First-principles data

| compound | space group | system | theory | remark | surface energy per unit area [J m-2] |
|---|---|---|---|---|---|
| ordered Mg0.4Cd0.6Te(11-20) slab | R3m, #160 | film thickness 4.6 Å | PBEsol | - | 0.27 |
| Ta2NbGa2(100) slab | P4/mbm, #127 | film thickness 13.7 Å | r2SCAN+SOC | - | 2.85 |
| Sr2RhZn(11-20) slab | R3m, #160 | film thickness 8.6 Å | HSE06 | doubtful: it includes the strain energy of another functional's geometry | 0.61 |
| Y3Pt2AuZn3(10-10) slab | P-62m, #189 | film thickness 6.3 Å | HSE06 | doubtful: it includes the strain energy of another functional's geometry | 1.47 |